monoclinic HfO₂, Ta-on-Hf substitution neighboring a Sn-on-Hf substitution (Ta_Hf–Sn_Hf) by HSE06 (remark: some electrons of Sn_Hf–Ta_Hf(-3) may be the host's own) → binding energy (positive if they attract) (Fermi level at the conduction band's bottom) -0.21 eV
beta-Ga₂O₃ [C2/m], Zn-on-Ga substitution neighboring a S-on-O substitution (Zn_Ga–S_O) by HSE06 → binding energy (positive if they attract) (Fermi level at mid-gap) 0.26 eV, binding energy (positive if they attract) (Fermi level at the conduction band's bottom) 0.26 eV, binding energy (positive if they attract) (between neutral defects) 0.98 eV